First-principles data

Within DFT-HSE06, the magnesium–vacancy pair (VC–MgC) in carbon (C) (#227) (charge -1, spin 3/2, about C2h symmetry, nucleus: C with 3 C at 1.50 to 1.51 Å and 1 Mg at 2.06 Å, 2.77 Å from the atom with the most spin, mean of 2 alike) (remark: the ground state is unsure) is found to have a ¹³C Fermi contact term a of 29.3 MHz, a ¹³C anisotropic hyperfine parameter b (A∥ = a + 2b) of 9.26 MHz, a net unpaired spin inside the atomic Voronoi polyhedron of 0.240 electrons, a PAW-sphere s spin population of the atom of 0.017 electrons and a site-projected net spin of p character (PAW sphere) of 0.149 electrons.

Zinc substituting for hafnium (ZnHf) in ordered Hf0.5Zr0.5O2 (#7) (polar orthorhombic phase, Hf and Zr in alternate (001) planes, charge -1, spin 1/2, about C1 symmetry, nucleus: Zr with 7 O at 2.01 to 2.28 Å, 2.28 Å from the atom with the most spin) was studied in r2SCAN on HSE06 geometries (remark: this charge is never the stable one; the isotropic part lacks core polarization; in a test radical the isotropic part was over 25% off the all-electron value), where its Zr-91 spin-dipolar hyperfine constant A_dip (A∥ = A_iso + 2A_dip) equals 0.21 MHz.

Re on Ga's site in Ga3AlP4 (P-43m) (an ordered alloy) was studied in r2SCAN with HSE06 band edges, where its lowest stable charge state equals -1 e.

Within DD-RSH-CAM, gadolinium substituting for aluminum (GdAl) in ordered AlSb0.75As0.25 (#215) (an ordered alloy) is found to have an only stable charge state of 0.00 e.